Q: What does HSE06 + spin-orbit coupling give for Zn0.1875Cd0.8125Se/Zn0.125Cd0.4375Mg0.4375Se on InP(001)?
A: The CBO (second layer relative to the first layer) is 0.494 eV, the VBO (first layer relative to the second layer) is 0.343 eV, the calculated bandgap of the first layer is 1.46 eV and the calculated bandgap of the second layer is 2.29 eV.

Task: estimate the a dielectric-dependent hybrid + spin-orbit coupling result for β-Al0.75In0.5Ga0.75O3/β-Al1.25In0.25Ga0.5O3 on β-Al0.75In0.5Ga0.75O3(010).
Answer: CBO (second layer relative to the first layer) 0.695 eV, calculated bandgap of the first layer 4.95 eV and calculated bandgap of the second layer 5.77 eV

Q: What does HSE06 + spin-orbit coupling give for In0.8125Ga0.1875As/In0.4375Al0.1875Ga0.375As on InP(001)?
A: The CBO (second layer relative to the first layer) is 0.323 eV, the VBO (first layer relative to the second layer) is 0.173 eV, the calculated bandgap of the first layer is 0.421 eV and the calculated bandgap of the second layer is 0.918 eV.

Q: What does HSE06 + spin-orbit coupling give for the InxGa1−xAs (x = 0.625)/InP heterojunction, strained to In0.8125Ga0.1875As (001)?
A: The CBO (second layer relative to the first layer) is 0.412 eV, the VBO (first layer relative to the second layer) is 0.373 eV, the calculated bandgap of the first layer is 0.377 eV and the calculated bandgap of the second layer is 1.16 eV.

Task: estimate the HSE06 + spin-orbit coupling result for the In0.5Ga0.5As0.125Sb0.875/InSb heterojunction, strained to In0.5625Al0.4375Sb (001) (remark: a layer has next to no gap).
Answer: CBO (second layer relative to the first layer) 0.195 eV, VBO (first layer relative to the second layer) -0.0782 eV, calculated bandgap of the first layer -0.00297 eV and calculated bandgap of the second layer 0.114 eV

Task: estimate the HSE06 + spin-orbit coupling result for the MgxZn1−xO (x = 0.125)/Mg0.25Cd0.25Zn0.5O heterojunction, strained to Mg0.125Zn0.875O (10−10).
Answer: CBO (second layer relative to the first layer) -0.396 eV, calculated bandgap of the first layer 2.74 eV and calculated bandgap of the second layer 2.47 eV

Task: estimate the HSE06 + spin-orbit coupling result for the ZnxCd1−xSe (x = 0.875)/Zn0.75Cd0.1875Mg0.0625S0.375Se0.625 heterojunction, strained to Zn0.875Cd0.125Se (001).
Answer: CBO (second layer relative to the first layer) -0.00813 eV, VBO (first layer relative to the second layer) 0.210 eV, calculated bandgap of the first layer 2.14 eV and calculated bandgap of the second layer 2.34 eV

Task: estimate the HSE06 + spin-orbit coupling result for the Ge/Si1−xGex (x = 0.8125) heterojunction, strained to Si0.1875Ge0.8125 (001).
Answer: CBO (second layer relative to the first layer) 0.0233 eV, VBO (first layer relative to the second layer) 0.193 eV, calculated bandgap of the first layer 0.710 eV and calculated bandgap of the second layer 0.926 eV

Task: estimate the a dielectric-dependent hybrid + spin-orbit coupling result for the β-(InxGa1−x)2O3 (x = 0.25)/β-Al0.25In0.25Ga1.5O3 heterojunction, strained to β-In0.5Ga1.5O3 (001).
Answer: CBO (second layer relative to the first layer) 0.201 eV, calculated bandgap of the first layer 4.40 eV and calculated bandgap of the second layer 4.61 eV

Q: What does HSE06 + spin-orbit coupling give for the In0.6875Ga0.3125As0.3125P0.6875/AlxGa1−xAs (x = 0.5625) heterojunction, strained to GaAs (001)?
A: The CBO (second layer relative to the first layer) is 0.512 eV, the VBO (first layer relative to the second layer) is 0.158 eV, the calculated bandgap of the first layer is 1.29 eV and the calculated bandgap of the second layer is 1.96 eV.

Q: What does HSE06 + spin-orbit coupling give for the GaSb/In0.3125Al0.6875As0.6875Sb0.3125 heterojunction, strained to GaSb (001)?
A: The CBO (second layer relative to the first layer) is 0.0333 eV, the VBO (first layer relative to the second layer) is 0.543 eV, the calculated bandgap of the first layer is 0.589 eV and the calculated bandgap of the second layer is 1.17 eV.

Task: estimate the HSE06 + spin-orbit coupling result for the InxGa1−xAs (x = 0.125)/In0.3125Al0.0625Ga0.625As heterojunction, strained to In0.125Al0.875As (001).
Answer: CBO (second layer relative to the first layer) -0.0478 eV, VBO (first layer relative to the second layer) -0.0160 eV, calculated bandgap of the first layer 1.02 eV and calculated bandgap of the second layer 0.959 eV

Task: estimate the HSE06 + spin-orbit coupling result for the In0.25Ga0.75As0.25Sb0.75/In0.0625Ga0.9375As0.375Sb0.625 heterojunction, strained to GaSb (001).
Answer: CBO (second layer relative to the first layer) -0.0603 eV, VBO (first layer relative to the second layer) 0.00163 eV, calculated bandgap of the first layer 0.323 eV and calculated bandgap of the second layer 0.264 eV

Q: What does a dielectric-dependent hybrid + spin-orbit coupling give for the β-Ga2O3/β-AlxIn1−xGaO3 (x = 0.75) heterojunction, strained to β-Al0.5In0.5GaO3 (010)?
A: The CBO (second layer relative to the first layer) is 0.517 eV, the calculated bandgap of the first layer is 4.80 eV and the calculated bandgap of the second layer is 5.34 eV.

Task: estimate the HSE06 + spin-orbit coupling result for AlAs0.25P0.75/AlAs0.625P0.375 on AlAs0.625P0.375(001).
Answer: CBO (second layer relative to the first layer) 0.190 eV, VBO (first layer relative to the second layer) -0.144 eV, calculated bandgap of the first layer 1.98 eV and calculated bandgap of the second layer 2.03 eV

Task: estimate the HSE06 + spin-orbit coupling result for the InxGa1−xAs (x = 0.1875)/In0.3125Ga0.6875As0.375P0.625 heterojunction, strained to In0.375Al0.625As (001).
Answer: CBO (second layer relative to the first layer) 0.262 eV, VBO (first layer relative to the second layer) 0.158 eV, calculated bandgap of the first layer 0.780 eV and calculated bandgap of the second layer 1.20 eV

Task: estimate the HSE06 + spin-orbit coupling result for the ZnS1−xTex (x = 0.125)/Zn0.5625Mg0.4375S0.625Se0.375 heterojunction, strained to Zn0.9375Cd0.0625S (110).
Answer: CBO (second layer relative to the first layer) 0.0854 eV, VBO (first layer relative to the second layer) 0.471 eV, calculated bandgap of the first layer 2.64 eV and calculated bandgap of the second layer 3.20 eV

Q: What does HSE06 + spin-orbit coupling give for the GaSb/InAs heterojunction, strained to GaSb (001)?
A: The CBO (second layer relative to the first layer) is -0.881 eV, the VBO (first layer relative to the second layer) is 0.555 eV, the calculated bandgap of the first layer is 0.589 eV and the calculated bandgap of the second layer is 0.263 eV.
Experimentally, the interface of GaSb with InAs has a conduction band offset of 0.92 eV (in size) and a valence band offset of 0.51 eV (in size).

Q: What does HSE06 + spin-orbit coupling give for the HgxZn1−xSe (x = 0.3125)/ZnxCd1−xSe (x = 0.625) heterojunction, strained to Zn0.625Cd0.375Se (001)?
A: The CBO (second layer relative to the first layer) is 0.352 eV, the VBO (first layer relative to the second layer) is 0.224 eV, the calculated bandgap of the first layer is 1.28 eV and the calculated bandgap of the second layer is 1.85 eV.

Task: estimate the HSE06 + spin-orbit coupling result for the HgxCd1−xS (x = 0.4375)/GaAs0.125P0.3125Sb0.5625 heterojunction, strained to Hg0.4375Cd0.5625S (110) (remark: this method failed a lab check: barrier for electrons).
Answer: CBO (second layer relative to the first layer) 0.899 eV

Task: estimate the HSE06 + spin-orbit coupling result for the ZnxCd1−xSe (x = 0.1875)/Cd0.5Mg0.5S0.0625Se0.8125Te0.125 heterojunction, strained to Zn0.125Cd0.875Se (001).
Answer: CBO (second layer relative to the first layer) 0.523 eV, VBO (first layer relative to the second layer) 0.112 eV, calculated bandgap of the first layer 1.48 eV and calculated bandgap of the second layer 2.11 eV

Q: What does HSE06 + spin-orbit coupling give for the Si/Si0.25Ge0.625Sn0.125 heterojunction, strained to Si0.75Ge0.25 (001)?
A: The CBO (second layer relative to the first layer) is 0.352 eV, the VBO (first layer relative to the second layer) is -0.926 eV, the calculated bandgap of the first layer is 0.961 eV and the calculated bandgap of the second layer is 0.387 eV.

Q: What does HSE06 + spin-orbit coupling give for the Si/Ge heterojunction, strained to Ge (001)?
A: The CBO (second layer relative to the first layer) is 0.769 eV, the VBO (first layer relative to the second layer) is -0.522 eV, the calculated bandgap of the first layer is 0.469 eV and the calculated bandgap of the second layer is 0.716 eV.
In the lab, the interface of Si with Ge shows a conduction band offset of 0.12 eV (Si's edge is the higher, 298 K, n-n heterojunction, Ge grown on cleaved Si, capacitance-voltage) and a valence band offset of 0.2 eV (Ge's edge is the higher, (111) face, probably less accurate; Ge vacuum-deposited on cleaved Si(111) 2x1, UPS).

Q: What does HSE06 + spin-orbit coupling give for the GaAs1−xSbx (x = 0.5)/In0.0625Ga0.9375As0.4375Sb0.5625 heterojunction, strained to InAs (001)?
A: The CBO (second layer relative to the first layer) is -0.00162 eV, the VBO (first layer relative to the second layer) is 0.00256 eV, the calculated bandgap of the first layer is 0.299 eV and the calculated bandgap of the second layer is 0.300 eV.